With HSE12s, we obtain for Zr4CN2O (space group P2/m) (on the lattice of Ti4CN2O) a near-Fermi-level density of states (DOS, window half-width ≈ 0.2 eV) of 0.218 states/eV per atom.

Calculations on CNNbTa (space group P-6m2) with hybrid DFT (HSE06) yield a near-Fermi-level density of states (DOS, window half-width ≈ 0.2 eV) of 0.399 states/eV per atom.

Calculations on Mo2W (space group P4/nmm) (fixed TaMo2 cell) with hybrid DFT (HSE06) yield a near-Fermi-level density of states (DOS, window half-width ≈ 0.2 eV) of 0.466 states/eV per atom.

Calculations on HgKPRb (space group P6_3mc) with rVV10 yield a near-Fermi-level density of states (DOS, window half-width ≈ 0.2 eV) of 0.729 states/eV per atom.

With MS2, we obtain for Sc2RuIn (space group P4/mmm) a near-Fermi-level density of states (DOS, window half-width ≈ 0.2 eV) of 0.342 states/eV per atom.

Calculations on NbSi4Ta2W (space group Pmm2) with hybrid DFT (HSE06) yield a near-Fermi-level density of states (DOS, window half-width ≈ 0.2 eV) of 0.341 states/eV per atom.

With TM, we obtain for N3Ta4 (space group I4/mmm) a near-Fermi-level density of states (DOS, window half-width ≈ 0.2 eV) of 0.306 states/eV per atom.

With DFT-PBEsol, we obtain for γ′-Co3Ti (+0.75% (001) biaxial strain) a near-Fermi-level density of states (DOS, window half-width ≈ 0.2 eV) of 1.282 states/eV per atom, a Fermi-surface average of vF of 2.313 10⁵ m/s, a spin polarization ratio near the Fermi energy of -49.45 %, a maximum spin magnetic moment on a single atom of 1.027 μ_B, an E_strained − E_unstrained of 0.826 meV per atom and an average in-plane normal stress (+ tensile, − compressive) of 1.787 GPa.